* In2TeSe (P-6m2): PBEsol+D3(BJ) (remark: doubtful: it includes the strain energy of another functional's geometry) formation energy from the elements -0.3 eV per atom
* PdAuIn2 (P-3m1), (10-10) surface, 14.5 Å film: HSE06 hybrid DFT calculated bandgap 0.0 eV